Simulation summary

gas-phase fragmentation of the WF<sub>2</sub>Cl<sub>4</sub>⁻ anion to WFCl<sub>4</sub>⁻ and atomic fluorine by ωB97M-V//ωB97X-D3(BJ) (remark: not checked against measurements; far from the other functionals) → energy of dissociation at 0 K 4.81 eV
gas-phase dissociation WOF4(OMe2)⁻ → WOF4⁻ + Me2O by ωB97M-V//ωB97X-D3(BJ) (remark: not checked against measurements) → energy of dissociation at 0 K 0.35 eV
gas-phase dissociation Hacnac⁺ → CH3NHC(CH)CH3⁺ (rearranged) + CH3CO, parent molecule: 4-methylamino-3-penten-2-one by ωB97M-V//ωB97X-D3(BJ) (remark: not checked against measurements) → energy of dissociation at 0 K 1.59 eV
gas-phase reaction RuO<sub>2</sub>Br<sub>2</sub>⁻ → RuO<sub>2</sub>Br + Br⁻ by ωB97M-V//ωB97X-D3(BJ) (remark: not checked against measurements) → energy of dissociation at 0 K 2.13 eV
gas-phase fragmentation of the MoH<sub>2</sub>Cl<sub>3</sub>⁻ anion to MoHCl<sub>3</sub>⁻ and atomic hydrogen by ωB97M-V//ωB97X-D3(BJ) (remark: not checked against measurements) → energy of dissociation at 0 K 2.00 eV
gas-phase dissociation AlMe(CF3)⁻ → AlMe + CF3⁻ by ωB97M-V//ωB97X-D3(BJ) (remark: not checked against measurements) → energy of dissociation at 0 K 1.75 eV
the gas-phase dissociation Ga(NEt2)3⁺ → Ga(NEt2)2 + NEt2⁺ (rearranged) by ωB97M-V//ωB97X-D3(BJ) (remark: not checked against measurements) → energy of dissociation at 0 K 1.37 eV
gas-phase dissociation GeCl3(acac)⁺ (rearranged) → GeCl3⁺ + acac, acac: acetylacetonato by ωB97M-V//ωB97X-D3(BJ) (remark: not checked against measurements) → energy of dissociation at 0 K 2.54 eV